Within GGA-PBEsol, Sr7Pt3 (space group No. 186) is found to have a density of 5.98 g/cm³ and a states at Fermi level of 0.42 per eV per atom.

Within r²SCAN, MnPdCuGe (space group I-4m2) is found to have a net moment of 1.04 μB per atom.

Within r²SCAN, CsBa3GeCl3 (space group No. 221) is found to have a net moment of 0.00 μB per atom.

Within r²SCAN, CoF3 (space group R-3c) is found to have a largest atomic moment of 3.01 μB and a magnetisation of 0.00 T. Experimentally, it has an ordered moment of 4.4 μB (for Co, 4.2 K).

Within r²SCAN, Li6Tl2Pb (space group No. 65) (spin-paired calculation) is found to have an energy of formation of -0.27 eV per atom.

LiTlO2 (space group No. 26) was studied in a search for the first decomposition (r2SCAN), in part estimated by learned potentials, where its energy to give off O2 equals 1.78 eV per molecule and its mass that the first step gives off as O2 equals 3.9 %.

Within r²SCAN, Ba2CrRuO6 (space group No. 186) is found to have a net moment of 0.40 μB per atom.

BaB2S2O10 (space group No. 154) was studied in an optimally tuned hybrid (PBE-based), where its tuned share of exact exchange at short range equals 36.6 % and its spread of the Wannier function that it's tuned on equals 1.51 Å².